Computed values

At the GGA-PBEsol level, the band of the Hf-O stretch of O bonded to Hf and three Mg (mixed with the Mg-O stretch of O bonded to Hf and three Mg; one mode per cell) at the reacting site after the step O-H* + Hf(NMe2)4 → O-Hf(NMe2)3* + HNMe2 on hydroxylated MgO(111) surface (13.1 bridging OH/nm²) (simulation cell of 0.9 nm²) (remark: not checked against measurements; the product may have lower forms; rough, from few k-points) shows an infrared intensity per cell, sum of the two in-plane polarizations of 81 km/mol.